RPBE gives Ba8Ga3 [P-1, #2] (remark: relaxed again into space group C2/m, with a volume 19% larger than its try's) a RPBE adsorption energy of N of -0.86 eV.
RPBE predicts that Sc2AsS (001) [I41/amd, #141] has a RPBE adsorption energy of N of 0.61 eV.